Simulation summary

SrTbAl3O7 [Cmm2]
functional: DFT-r2SCAN
remark: 4f levels left out
energy above the convex hull: 19 meV atom⁻¹
D_calc: 4.70 g/cm3